4H-carborundum (space group No. 186), pair made of antisite C on the Si sublattice and Ti on the Si site (CSi–TiSi), 4H polytype, charge -1, spin 1/2, on the quasi-cubic site of Si and the quasi-cubic site of Si, about C1 symmetry, nucleus: Si with 4 C at 1.84 to 1.91 Å, 3.01 Å from the atom with the most spin by r²SCAN on HSE06 geometries (remark: rough, as it's sensitive to the k-mesh; the isotropic part lacks core polarization) → isotropic HFCC of ²⁹Si -16.3 MHz, ²⁹Si anisotropic HFCC A_aniso (A∥ = A_iso + 2A_aniso) 0.17 MHz